DFT results

Formula, Symmetry, System, expt., Theory, Remark, Surface energy [J/m²]
rhombohedral CN2Zn(11-20) surface, "R-3m, No. 166", 9.7 Å film, -, PET-MAD-S 1.6+D3(BJ) (machine-learned potential), -, 0.63
NbCoP, Pnma, "(010) surface, 5.4 Å film", -, vdW-DF-cx, doubtful: it includes the strain energy of another functional's geometry, 3.08
tetragonal Mg4Pt2Y(001) surface, "P42/mnm, No. 136", 4.4 Å film, -, vdW-DF, doubtful: it includes the strain energy of another functional's geometry, 1.13
VW2Cr3, P4/mmm, "(110) surface, 6.3 Å film", -, MACE-MPA-0 (machine-learned potential), -, 2.91
In8GaSn6, R-3, "(0001) surface, 12.7 Å film", -, PBEsol, -, 0.43
trigonal AuNi2Sn2(11-20) surface, "P3m1, No. 156", 6.4 Å film, -, r2SCAN, -, 1.04
cubic AlMgNiPt(110) surface, "F-43m, No. 216", 17.0 Å film, -, r2SCAN, -, 1.37
LaScPd2Ga2, P-3m1, "(10-10) surface, 3.8 Å film", -, r2SCAN+SOC, -, 1.53
monoclinic CoSi2Y2(010) surface, "C2/m, No. 12", 6.1 Å film, -, HSE06, doubtful: it includes the strain energy of another functional's geometry, 1.65
orthorhombic Au3Sb2(010) surface, "Pbam, No. 55", 16.8 Å film, -, r2SCAN, -, 0.45
cubic Se(111) surface, "Pm-3m, No. 221", 16.1 Å film, Se (P3121): mean surface energy 0.291 J/m² (sessile drop), LDA, -, 0.67
In2AlAs3, P63mc, "(10-10) surface, 7.3 Å film", -, PET-OMat-S (machine-learned potential), -, 0.43